Computed values

At the r²SCAN level, the (001) surface of HfTiSiN4 [P4_122, No. 91] shows an E_vac − E_F of 4.86 eV.

At the r²SCAN level, the (110) surface of WSi [P2_13, No. 198] shows an E_vac − E_F of 4.87 eV.

According to GGA-PBEsol, the (10-10) surface of Hf7N [P63/mmc] has an E_vac − E_F of 3.91 eV.

According to r²SCAN, the (11-1) surface of Y2WC2 [C2/c, No. 15] has an E_vac − E_F of 3.34 eV.

According to r²SCAN, the (103) surface of YCo2B2 [I4/mmm, No. 139] (treated as non-magnetic) has an E_vac − E_F of 3.91 eV.

According to r²SCAN, the (001) surface of Sr2Al7Ge [P4/mmm, No. 123] has an E_vac − E_F of 2.32 eV.

According to r²SCAN, the (010) surface of Sc2ReB3 [Cmcm, No. 63] has an E_vac − E_F of 2.96 eV.

According to r²SCAN, the (311) surface of Th [Fm-3m] has an E_vac − E_F of 3.30 eV. Measurements on Th (Fm-3m) find a work function of 3.35 eV (polycrystal, thermionic).

At the GGA-PBEsol level, the (10-13) surface of Ti3C [P-3m1, No. 164] shows an E_vac − E_F of 4.04 eV.

At the r²SCAN level, the (11-22) surface of MnCr2N3 [P6322] shows an E_vac − E_F of 3.99 eV.

At the r²SCAN level, the (112) surface of HfPt5Si [P4/mmm, No. 123] shows an E_vac − E_F of 4.99 eV.

At the r²SCAN level, the (0001) surface of BaC6 [P6_3/mmc, No. 194] shows an E_vac − E_F of 2.50 eV.

At the GGA-PBEsol level, the (103) surface of Mg2RhPt2 [I4/mmm] shows an E_vac − E_F of 4.38 eV.

At the r2SCAN+rVV10 level, the (110) surface of OsSbAs [Pmn2_1, No. 31] shows an E_vac − E_F of 4.90 eV.

According to r²SCAN, the (114) surface of CaPt2Ga2 [I4/mmm, No. 139] has an E_vac − E_F of 3.98 eV.

According to r²SCAN, the (001) surface of TaNiPt2 [I4/mmm] (no spin) has an E_vac − E_F of 4.62 eV.

At the r²SCAN level, the (201) surface of Ru2RhGe3 [P212121] shows an E_vac − E_F of 4.84 eV.

At the r2SCAN+rVV10 level, the (21-34) surface of InGeTe2 [R-3m] shows an E_vac − E_F of 4.41 eV.

At the r²SCAN level, the (001) surface of Ta2Os5Ga2 [Cmcm, No. 63] shows an E_vac − E_F of 4.72 eV.

At the r2SCAN+rVV10 level, the (20-1) surface of Y3RhC4 [C2/m] shows an E_vac − E_F of 3.35 eV.

At the r²SCAN level, the (10-11) surface of AgHgAl [P-3m1] shows an E_vac − E_F of 4.15 eV.

At the r²SCAN level, the (001) surface of Fe3Ga2 [C2/m, No. 12] shows an E_vac − E_F of 4.62 eV.

According to r²SCAN, the (01-11) surface of TmAl2Ge2 [P-3m1] has an E_vac − E_F of 3.49 eV.

According to r²SCAN, the (010) surface of Lu2Ir3Al9 [Cmcm, No. 63] has an E_vac − E_F of 3.64 eV.